{"compound": "La2RhPd2", "space_group": "Amm2", "method": "r2SCAN", "enthalpy of formation [eV per atom]": -0.78}
{"compound": "Ba4GeBi", "space_group": "C2/c", "method": "r2SCAN", "enthalpy of formation [eV per atom]": -0.77}
{"compound": "Cu2O", "space_group": "Fd-3m", "method": "r2SCAN", "enthalpy of formation [eV per atom]": -0.27, "experimental value": "Cu2O (cubic, Pn-3m): formation enthalpy = -168.6 kJ/mol"}
{"compound": "TcMgCeN3", "space_group": "P2_1/m", "method": "r2SCAN", "enthalpy of formation [eV per atom]": -0.96}
{"compound": "Zn3Ti12Sb", "space_group": "Pmmm", "method": "r2SCAN", "enthalpy of formation [eV per atom]": -0.19}
{"compound": "MnVTi4", "space_group": "C2/m", "method": "r2SCAN", "enthalpy of formation [eV per atom]": 0.01}
{"compound": "Y2Al3Si4", "space_group": "Cmce", "method": "r2SCAN", "enthalpy of formation [eV per atom]": -0.38}
{"compound": "CsLi2CeCl6", "space_group": "R-3", "method": "r2SCAN+U", "enthalpy of formation [eV per atom]": -2.35}